methylated amorphous SiO2 (a model of SiOCH), with 2.8 Si-CH3 and 1.4 OH per nm², butanal adsorbed, 1.45 nm² cell by transition-state theory on r2SCAN+rVV10 (remark: not checked against measurements; one patch of a glass that a learned potential made; the slab may have a lower form) => Arrhenius desorption activation energy of the intact molecule at 250 °C 0.73 eV, log10 of the desorption prefactor of the molecularly adsorbed species in s⁻¹ at 250 °C 17.4, log10 of the first-order rate constant for molecular desorption in s⁻¹ at 150 °C 8.7, log10 of the first-order rate constant for molecular desorption in s⁻¹ at 250 °C 10.3, log10 of the first-order rate constant for molecular desorption in s⁻¹ at 350 °C 11.5, log10 of the first-order rate constant for molecular desorption in s⁻¹ at 450 °C 12.2